{"formula": "bare Mo(110)", "case": "surface Mo atom (bonded to 10 Mo, and to 3 C of the adsorbate; level with the adsorbate-free surface's top heavy atom) beside intact adsorbed PhSH, coverage 0.89 per nm²", "xc": "r²SCAN on r²SCAN+rVV10 geometries", "remark": "at best metastable, as a reacted form is lower", "Bader charge on Mo in the ground state [e]": 0.31, "Bader charge of Mo with the core hole (hole charge included) [e]": -0.15}